DFT results

Within r2SCAN, In4Ga4As3Sb5 in P1 is found to have an a of 6.215 Å, a unit cell dimension b of 8.697 Å and a c-axis lattice parameter of 9.750 Å. Within r2SCAN, Sr_Lu in scheelite-type lutetium vanadate in I4_1/a (substitution level 1/4) is found to have an a of 5.025 Å, a c-axis lattice parameter of 11.25 Å, an average distance from the impurity site to the 8 nearest atoms of 2.497 Å and a relative change in volume per atom of 4.679 %. Sb_Si in tetragonal Ga2 S1 Si1 in I-42d (doped with 25% antimony) was studied in r2SCAN, where its a equals 5.598 Å, its c-axis lattice parameter equals 11.48 Å, its average distance from the impurity site to the 4 nearest atoms equals 2.615 Å and its relative change in volume per atom equals 4.437 %. Within PBEsol, Hf_Ca in monoclinic Ca2 Gd1 O3 in C2/m (substitution level 1/8) is found to have an a of 5.809 Å, a unit cell dimension b of 3.350 Å, a c-axis lattice parameter of 8.267 Å, an average distance from the impurity site to the 6 nearest atoms of 2.213 Å and a relative change in volume per atom of -2.164 %.